{"compound": "Pb4SSeTe2", "space_group": "Fmmm", "method": "r²SCAN+rVV10", "remark": "doubtful: it includes the strain energy of another functional's geometry", "energy relative to the ordered Pmm2 structure [meV per atom]": -2.177}